Calculated properties

alpha-V3S by DFT (r2SCAN) → line resistivity at 8 nm linewidth and 300 K (square cross-section, r2SCAN with any spin-orbit coupling correction) 140.1 μΩ cm, electron transport relaxation time τtr at room temperature (Drude model, r2SCAN, incl. any SOC correction) 6.9 fs, phonon-limited resistivity at 77 K from the Ziman formula (r2SCAN, including any spin-orbit correction) 19.51 μΩ cm, unscreened free-carrier plasma energy (r2SCAN meta-GGA, any SOC correction included) 1.95 eV, phonon-limited TCR at room temperature 0.392 % per K, ρ_max/ρ_min over directions (r2SCAN, SOC-corrected where applicable) 1.91
hexagonal DyCd2 in P6/mmm by DFT (r2SCAN) → line resistivity at 8 nm linewidth and 300 K (square cross-section, r2SCAN with any spin-orbit coupling correction) 32.0 μΩ cm, electron transport relaxation time τtr at room temperature (Drude model, r2SCAN, incl. any SOC correction) 5.8 fs, phonon-limited resistivity at 77 K from the Ziman formula (r2SCAN, including any spin-orbit correction) 6.66 μΩ cm, unscreened free-carrier plasma energy (r2SCAN meta-GGA, any SOC correction included) 5.41 eV, phonon-limited TCR at room temperature 0.339 % per K, ρ_max/ρ_min over directions (r2SCAN, SOC-corrected where applicable) 1.20